DFT results

compound	space group	theory	remark	E_form [eV per atom]
Ga2CoV	No. 123	HSE06 hybrid DFT	-	-0.1
Rb3KBrCl3F4	No. 38	r2SCAN meta-GGA	-	-2.0
In4Sb2S3	No. 164	HSE06+D3(BJ)	-	-0.3
TiSc4C4	No. 87	DFT-LDA	doubtful: it includes the strain energy of another functional's geometry	-0.5
Sr2SeF2	No. 139	r2SCAN meta-GGA	-	-3.4
AlInLa2	No. 123	PBEsol+D3(BJ)	doubtful: it includes the strain energy of another functional's geometry	-0.4
GaIr7	No. 225	HSE06 hybrid DFT	doubtful: it includes the strain energy of another functional's geometry	-0.1
CdZn2Te3	No. 36	vdW-DF3-opt1	-	-0.4
Al4BNAs4	R3m	DFT-LDA	-	-0.3
PtAsTe	Pmn21	DFT (PBEsol)	-	-0.3
GaAlY6N2	No. 225	HSE06 hybrid DFT	-	-1.1
Si4S7O	No. 1	MS1	doubtful: it includes the strain energy of another functional's geometry	-0.8
In4GaN5	No. 119	r2SCAN meta-GGA	-	-0.2
SnCdGeO2Br2	No. 8	DFT-LDA	doubtful: it includes the strain energy of another functional's geometry	-1.2
HgCd3MgSe5	No. 160	r2SCAN meta-GGA	-	-0.8
tetragonal perovskite NbSrO3	No. 140	OFR2	-	-3.0
Cu3Ti	No. 194	DFT-LDA	doubtful: it includes the strain energy of another functional's geometry	0.0
SnAgP	No. 160	r2SCAN meta-GGA	-	0.1
RhV	No. 63	HSE06 hybrid DFT	-	-0.6
ZnIr2Ca2Si	No. 99	DFT-LDA	-	-0.6
ThCs2BrCl4I	No. 107	MACE-MPA-0 (machine-learned potential)	-	-2.1
Zn3Ni2Rh	No. 123	DFT-LDA	-	-0.3
Ga5NP4	No. 160	PET-OMAD-S+D3(BJ) (machine-learned potential)	-	-0.3
ZnCd2MgSe4	No. 160	SCAN+rVV10	-	-0.9